* CaMg5Cl12 (space group C2/m): r2SCAN+rVV10 chlorine 3p occupation number per atom 5.7, normalized first moment of the occupied Cl 3p projected density of states about the VBM -1.48 eV
* Sr2Ag3Ga4Al (space group P-4m2): r2SCAN aluminum 3p occupation number per atom 2.3, occupied Al 3p band center relative to the Fermi level -3.27 eV
* BiSiF7 (space group P21): r2SCAN bismuth 6s occupation number per atom 1.9, normalized first moment of the occupied Bi 6s projected density of states about the VBM -6.47 eV, bismuth 6p occupation number per atom 0.9, normalized first moment of the occupied Bi 6p projected density of states about the VBM -4.02 eV, silicon 3p occupation number per atom 0.6, normalized first moment of the occupied Si 3p projected density of states about the VBM -4.63 eV
* TiWMoMn (space group F-43m): r2SCAN manganese 3d occupation number per atom 5.8, occupied Mn 3d band center relative to the Fermi level -1.84 eV
* La4FeSb2S10 (space group Pbcm): r2SCAN lanthanum 5d occupation number per atom 1.7, lanthanum 4f occupation number per atom 0.2, normalized first moment of the occupied La 4f projected density of states about the VBM -2.55 eV, iron 3d occupation number per atom 6.4, normalized first moment of the occupied Fe 3d projected density of states about the VBM -3.52 eV, antimony 5s occupation number per atom 1.7
* DyMo6S8 (space group R-3): r2SCAN dysprosium 5d occupation number per atom 1.7, molybdenum 4d occupation number per atom 5.2, occupied Mo 4d band center relative to the Fermi level -2.64 eV, sulfur 3p occupation number per atom 4.5, occupied S 3p band center relative to the Fermi level -3.96 eV
* rubidium tetrafluoroferrate(III) (RbFeF4) (space group Pbcm): r2SCAN+U rubidium 4p occupation number per atom 6.0, normalized first moment of the occupied Rb 4p projected density of states about the VBM -7.30 eV, iron 3d occupation number per atom 5.5, normalized first moment of the occupied Fe 3d projected density of states about the VBM -5.16 eV, fluorine 2p occupation number per atom 5.7, normalized first moment of the occupied F 2p projected density of states about the VBM -2.18 eV
* Sc2FeGe2 (space group Pbam): r2SCAN germanium 4p occupation number per atom 3.2, occupied Ge 4p band center relative to the Fermi level -3.16 eV